Mn₂CoPt₂Pd₃ (No. 38), at 5 GPa / PBEsol+DMFT / largest lasting moment of a d shell in the paramagnet 3.819 μB / largest instantaneous moment of a d shell 3.938 μB
MnPt3Ni12 (P4/mmm) / PBEsol+DMFT / largest lasting moment of a d shell in the paramagnet 3.580 μB / largest instantaneous moment of a d shell 3.731 μB
RuPd₂NiSi₄ (No. 6) / PBEsol+DMFT / largest lasting moment of a d shell in the paramagnet 0.057 μB / largest instantaneous moment of a d shell 1.416 μB / mass enhancement of the quasiparticles 1.095
Co₆CdHg₂Si₃ (No. 65) / PBEsol+DMFT / largest lasting moment of a d shell in the paramagnet 0.193 μB / largest instantaneous moment of a d shell 1.337 μB / mass enhancement of the quasiparticles 1.486